Calculated properties

## ligand-exchange pathway from SiHF3 + SiH4 to SiH2F2 + SiH3F in the gas phase
ωB97M-V//ωB97X-D3(BJ) results
Eckart tunneling factor at the highest transition state (100 °C): 1
Eckart tunneling factor at the highest transition state (200 °C): 1
Eckart tunneling factor at the highest transition state (300 °C): 1
Eckart tunneling factor at the highest transition state (400 °C): 1

## protonolysis reaction Mo(OH)3Cl2(g) + H2O(g) → Mo(OH)4Cl(g) + HCl(g)
ωB97M-V//ωB97X-D3(BJ) results
Eckart tunneling factor at the highest transition state (100 °C): 1.1
Eckart tunneling factor at the highest transition state (200 °C): 1.1
Eckart tunneling factor at the highest transition state (300 °C): 1
Eckart tunneling factor at the highest transition state (400 °C): 1

## the gas-phase protolysis Rh(EtCp)(CO)2 + HCOOH → Rh(HCOO)(CO)2 + EtCpH, EtCpH: 1-ethylcyclopentadiene
ωB97M-V//ωB97X-D3(BJ) results
Eckart tunneling factor at the highest transition state (100 °C): 4.1
Eckart tunneling factor at the highest transition state (200 °C): 2.4
Eckart tunneling factor at the highest transition state (300 °C): 1.8
Eckart tunneling factor at the highest transition state (400 °C): 1.5

## ligand-exchange pathway from MoOF4 + BCl3 to MoOClF3 + BCl2F in the gas phase
ωB97M-V//ωB97X-D3(BJ) results
Eckart tunneling factor at the highest transition state (100 °C): 1
Eckart tunneling factor at the highest transition state (200 °C): 1
Eckart tunneling factor at the highest transition state (300 °C): 1
Eckart tunneling factor at the highest transition state (400 °C): 1

## the gas-phase silylation Co(CH2CHCH2)(CO)3 + Si2Cl6 → Co(SiCl3)(CO)3 + SiCl3CH2CHCH2
ωB97M-V//ωB97X-D3(BJ) results
Eckart tunneling factor at the highest transition state (100 °C): 1
Eckart tunneling factor at the highest transition state (200 °C): 1
Eckart tunneling factor at the highest transition state (300 °C): 1
Eckart tunneling factor at the highest transition state (400 °C): 1

## ligand-exchange pathway from RuOF4 + Al(CH3)2Cl to RuOClF3 + Al(CH3)2F in the gas phase
ωB97M-V//ωB97X-D3(BJ) results
Eckart tunneling factor at the highest transition state (100 °C): 1
Eckart tunneling factor at the highest transition state (200 °C): 1
Eckart tunneling factor at the highest transition state (300 °C): 1
Eckart tunneling factor at the highest transition state (400 °C): 1

## gas-phase reaction Co(acac)2 + OH → Co(CH3C(O)CHC(CH2)O)(acac) + H2O, acac: acetylacetonate
ωB97M-V//ωB97X-D3(BJ) results
Eckart tunneling factor at the highest transition state (100 °C): 0.95
Eckart tunneling factor at the highest transition state (200 °C): 0.93
Eckart tunneling factor at the highest transition state (300 °C): 0.92
Eckart tunneling factor at the highest transition state (400 °C): 0.91

## gas-phase protolysis TaH2(CH3O)Cp2 + CH3OH → TaH(CH3O)2Cp2 + H2
ωB97M-V//ωB97X-D3(BJ) results
Eckart tunneling factor at the highest transition state (100 °C): 2.3
Eckart tunneling factor at the highest transition state (200 °C): 1.6
Eckart tunneling factor at the highest transition state (300 °C): 1.4
Eckart tunneling factor at the highest transition state (400 °C): 1.3

## Mo(N(CH3)2)3(SiHCl2) + HN(CH3)2 product channel of the gas-phase Mo(N(CH3)2)4 + SiH2Cl2 reaction
ωB97M-V//ωB97X-D3(BJ) results
Eckart tunneling factor at the highest transition state (100 °C): 1.4
Eckart tunneling factor at the highest transition state (200 °C): 1.2
Eckart tunneling factor at the highest transition state (300 °C): 1.1
Eckart tunneling factor at the highest transition state (400 °C): 1.1

## the gas-phase reaction MoH2Cp2 + Si(OOH)(OSiH3)3 → MoH(OOSi(OSiH3)3)Cp2 + H2, second reactant: a molecular model of a hydroperoxide; surface modeled: silica
ωB97M-V//ωB97X-D3(BJ) results
remark: another of the model's groups binds in the highest saddle, which may lie too low
Eckart tunneling factor at the highest transition state (100 °C): 1.2
Eckart tunneling factor at the highest transition state (200 °C): 1.1
Eckart tunneling factor at the highest transition state (300 °C): 1.1
Eckart tunneling factor at the highest transition state (400 °C): 1.1

## protonolysis reaction Ti(CH3O)3F(g) + CH3OH(g) → Ti(CH3O)4(g) + HF(g)
ωB97M-V//ωB97X-D3(BJ) results
Eckart tunneling factor at the highest transition state (100 °C): 1
Eckart tunneling factor at the highest transition state (200 °C): 1
Eckart tunneling factor at the highest transition state (300 °C): 1
Eckart tunneling factor at the highest transition state (400 °C): 1

## gas-phase oxidative addition Rh(acac)(cod) + CH4 → RhH(acac)(CH3)(cod), acac: acetylacetonate, cod: 1,5-cyclooctadiene
ωB97M-V//ωB97X-D3(BJ) results
Eckart tunneling factor at the highest transition state (100 °C): 1.8
Eckart tunneling factor at the highest transition state (200 °C): 1.4
Eckart tunneling factor at the highest transition state (300 °C): 1.3
Eckart tunneling factor at the highest transition state (400 °C): 1.2

## gas-phase NiCl2 + HN(CH3)2 ⟶ Ni(N(CH3)2)Cl + HCl
ωB97M-V//ωB97X-D3(BJ) results
Eckart tunneling factor at the highest transition state (100 °C): 1
Eckart tunneling factor at the highest transition state (200 °C): 1
Eckart tunneling factor at the highest transition state (300 °C): 1
Eckart tunneling factor at the highest transition state (400 °C): 1

## the gas-phase ligand exchange SiH2ClCH3 + BH3 → SiH3Cl + BH2CH3
ωB97M-V//ωB97X-D3(BJ) results
Eckart tunneling factor at the highest transition state (100 °C): 1
Eckart tunneling factor at the highest transition state (200 °C): 1
Eckart tunneling factor at the highest transition state (300 °C): 1
Eckart tunneling factor at the highest transition state (400 °C): 1

## ligand-exchange reaction SiHCl3 + Si(CH3)3[N(CH3)2] → SiCl3N(CH3)2 + SiH(CH3)3 in the gas phase
ωB97M-V//ωB97X-D3(BJ) results
Eckart tunneling factor at the highest transition state (100 °C): 1
Eckart tunneling factor at the highest transition state (200 °C): 1
Eckart tunneling factor at the highest transition state (300 °C): 1
Eckart tunneling factor at the highest transition state (400 °C): 1

## homogeneous gas reaction in which RuH2(PF3)3 oxidatively adds CH3CH2I to afford RuH2(C2H5)I(PF3)3
ωB97M-V//ωB97X-D3(BJ) results
Eckart tunneling factor at the highest transition state (100 °C): 1.1
Eckart tunneling factor at the highest transition state (200 °C): 1.1
Eckart tunneling factor at the highest transition state (300 °C): 1
Eckart tunneling factor at the highest transition state (400 °C): 1

## gas-phase protolysis MnCp2 + HCOOH → Mn(HCOO)Cp + CpH
ωB97M-V//ωB97X-D3(BJ) results
Eckart tunneling factor at the highest transition state (100 °C): 1
Eckart tunneling factor at the highest transition state (200 °C): 1
Eckart tunneling factor at the highest transition state (300 °C): 1
Eckart tunneling factor at the highest transition state (400 °C): 1

## gas-phase ligand exchange MoH2(EtCp)2 + SiH3N(CH3)2 → MoH(N(CH3)2)(EtCp)2 + SiH4
ωB97M-V//ωB97X-D3(BJ) results
Eckart tunneling factor at the highest transition state (100 °C): 1
Eckart tunneling factor at the highest transition state (200 °C): 1
Eckart tunneling factor at the highest transition state (300 °C): 1
Eckart tunneling factor at the highest transition state (400 °C): 1